Within BEEF-vdW, orthorhombic Sc₂Co₃Cu₂Au₂ intermetallic in Fmm2, no. 42 is found to have a D(E) averaged from about 0.4 eV below to about 0.4 eV above E_F of 0.695 states/eV per atom, a spin polarization near the Fermi level of -29.44 % and a highest spin moment of any atom of 1.358 μ_B.
rhombohedral calcium manganese iodide Ca₂MnI₆ in R3̄, no. 148 was studied in LDA, where its net spin moment equals 0.56 μB/atom.
Within r2SCAN, GaSb in I-4m2 is found to have a cell length a of 5.489 Å, a c-axis length of 3.109 Å, a theoretical density of 6.789 g/cm3, an average nearest-neighbour interatomic distance of 2.852 Å and a minimum atomic pair distance r_min of 2.852 Å. As measured, GaSb (F-43m) has a density of 5.6137 g/cm³ (single crystal, 298 K).
Within PET-OMat-S (machine-learned potential), SrMgGa in Pnma is found to have a mean atomic volume of 27.9 Å^3/atom.
Within r2SCAN, the (112̄0) facet of rhombohedral potassium rhodium selenide KRhSe₂ in R3m, no. 160 (slab thickness = 9.6 Å) is found to have an E_surf of 0.70 J/m^2.
Within LDA, a substitutional Mo impurity at the Ti site in tetragonal SrTiIr intermetallic in P4/nmm, no. 129 (1 out of 8) is found to have a D(E) averaged from about 0.4 eV below to about 0.4 eV above E_F of 0.917 states/eV per atom.
The (110) facet of monoclinic SrBiO₂Br in P2₁/m, no. 11 (slab thickness = 10.8 Å) was studied in HSEsol, where its theoretical direct band gap equals 4.306 eV.
The (311) surface of L12 Pt3Ag in Pm-3m (4.8 Å film) was studied in PBEsol, where its WF equals 5.50 eV.